Calculated properties

Au6Si [P4/mmm] was studied in DFT (LDA), where its average volume per atom equals 16.9 Å^3/atom.

Within DFT-HSE06, CoCu11 [C2/m] is found to have a magnetic moment of 0.17 μB/atom.

Within MACE-MPA-0+D3(BJ) (machine-learned potential), MgHgS2 [P3m1] is found to have a single-crystal elastic constant C44 of 9.56 GPa, a Poisson's ratio (Voigt–Reuss–Hill average) of 0.394, a longitudinal wave speed cL in a polycrystal of 3.839 km/s, an aggregate shear-wave velocity VS of 1.604 km/s and a ΘD (elastic) of 186.8 K.

AlInSe3 [R3m] was studied in DFT (LDA), where its E_form equals -0.64 eV per atom.